First-principles data

formula & case & method & remark & biaxial strain coefficient of the defect formation energy ((001) plane, tensile positive), lowest value over all orientations, charge state +3, Fermi energy at the valence-band edge [meV/%] & (dE_f/dε_∥)_max over orientations, (001) biaxial strain, tension positive, q = +3, EF = E_VBM [meV/%] & strain sensitivity of the defect formation energy under [110] uniaxial tensile stress, signed minimum over orientations (q = +3, Fermi level at VBM) [meV/%] & maximum strain derivative of the defect formation energy over orientations, uniaxial tension along [110], charge state +3, Fermi level at the VBM [meV/%] \\
\hline
cubic yttrium sesquioxide & fluorine on the oxygen site neighboring nitrogen on the oxygen site, energetically preferred configuration in each charge state & DD-r2SCAN & the pair may not be bound; the supercell may bias an open shell's anisotropy; not checked against measurements & -127 & 35 & -62 & 48 \\